Computed values

Formula; Symmetry; Functional; Electron effective mass m* [m₀]
InAl2N3; No. 36; HSE06 with spin-orbit coupling where it matters, over all directions; 0.29
double perovskite barium indium niobate; -; HSE06 with spin-orbit coupling where it matters, over all directions; 2.39
CIPS (copper indium thiophosphate); -; r2SCAN, without spin-orbit coupling, over all directions; 0.37
SrCu2GeS4; P3121; r²SCAN; 0.44
Ga(IO3)3 (gallium(III) iodate); No. 173; HSE06 with spin-orbit coupling where it matters, over all directions; 1.32
wurtzite-stannite copper cadmium germanium sulfide; -; r²SCAN; 0.19
Zn2Ga2O5; R3m; HSE06 with spin-orbit coupling where it matters, over all directions; 0.26
CdSiN2; Pna21; r2SCAN, over all directions; 0.34
Ga3SiCN3; No. 6; HSE06 with spin-orbit coupling where it matters, over all directions; 0.27
Tl2TeS4; No. 14; r2SCAN+rVV10, without spin-orbit coupling, over all directions; 1.00
Ba3In2O5F2; I4/mmm; HSE06 with spin-orbit coupling where it matters, over all directions; 0.36
Sr2Sc2O5; No. 55; r2SCAN, without spin-orbit coupling, over all directions; 0.98
Sc2(CN2)3 (scandium carbodiimide); No. 167; r2SCAN, without spin-orbit coupling, over all directions; 2.13
macedonite (lead titanium oxide); -; HSE06 with spin-orbit coupling where it matters, over all directions; 1.01
KY2AgS4; No. 63; r2SCAN+rVV10, without spin-orbit coupling, over all directions; 0.81
Sr4Ti3O10; No. 139; r2SCAN, without spin-orbit coupling, over all directions; 0.68